Computed values

With PBEsol, we obtain for In2GaAlP4 (space group P3m1, No. 156) (remark: without LO-TO splitting) a highest-frequency Γ mode without LO–TO splitting of 432 cm⁻¹.